When (cyclopentadienyl)tris(dimethylamido)zirconium adsorbed on a full inhibitor layer of (dimethylamino)trimethylsilane (bound by SiMe3(NMe2) → SiC5H14N* + ½ H2; 2.0 per nm²) on clean (110) surface of tungsten (A = 1.48 nm² per cell) is calculated with r2SCAN+rVV10, the closest Zr···H contact, Zr of the molecule to H of an inhibitor is 3.30 Å, the Δz of the precursor's Zr from the undisturbed layer's top heavy atom, positive above it is 2.4 Å and the adsorbate net charge from Bader analysis is 0.01 e.